Calculated properties

Task: estimate the HSE06+D3 result for BiO₄Ta (Pnna).
Answer: calculated band gap 4.5 eV
In experiments on BiO4Ta (phase not stated), the band gap is 2.7 eV.

Q: What does r²SCAN give for AuRu₂Sc₃ (P4/mmm)?
A: The shear modulus is 62 GPa and the Young's modulus is 161 GPa.

Task: estimate the Boltzmann equation in r²SCAN result for Bi₂Ge₃O₉ (P6₃/m).
Answer: share of the lattice thermal conductivity that is tunnelling between modes at 300 K by the Boltzmann equation in r2SCAN 34.98 %, ratio of the lattice thermal conductivity in r2SCAN at 300 K in the best direction to that in the worst 1.06, lattice thermal conductivity in r2SCAN at 300 K in the worst direction 0.94 W/(m K), mean width of the phonons, as a share of their frequency, in r2SCAN at 300 K 6.6 % and mean lattice thermal conductivity at 300 K by the Boltzmann equation in r2SCAN 0.97 W/(m K)

Task: estimate the r²SCAN+rVV10 result for alpha-Mg₂O₇V₂.
Answer: net magnetic moment 0.0 μB/atom